Computed values

Zr-site Nb in amorphous Zr41Si11N48, mean across local environments, one per site by r2SCAN meta-GGA (remark: not checked against measurements; a learned potential made the glass; sites were chosen for an easy hop of the host's atom) => binding energy with an adjacent zirconium vacancy, positive when binding is favorable 0.02 eV